Formula, System, Functional, Remark, Shortest bond length Zr-O [Å], Longest bond length Zr-O [Å], Bond length Zr-O (to the adsorbate) [Å]
hydroxylated m-ZrO2(001) at a bridging OH coverage of 7.5 nm⁻², "surface Zr atom (bonded to 6 O, and to O of the adsorbate; 1.1 Å below the adsorbate-free surface's top heavy atom) beside reacted acetic acid (split into C2H3O2 (on Zr) and H (on O)), surface coverage 0.93 nm⁻²", r2SCAN+rVV10, other products may be lower, 2.07, 2.26, 2.19